DFT results

Task: estimate the transition-state theory on optB88-vdW//r²SCAN+rVV10 result for tricarbonyl(2,3-dimethylbutadiene)ruthenium adsorbed on a full inhibitor layer of trimethoxy(propyl)silane (bound by Si(nPr)(OMe)3 → SiC5H13O2* + CH3O*; 1.7 per nm²) on TiN(100) (clean surface) (surface cell area 1.78 nm², p = 10 Pa) (remark: not checked against measurements; its electronic state is in doubt; with estimated vibrations).
Answer: log10(equilibrium coverage) of the molecularly adsorbed species at 250 °C, as a fraction of sites and with reactions neglected -8.4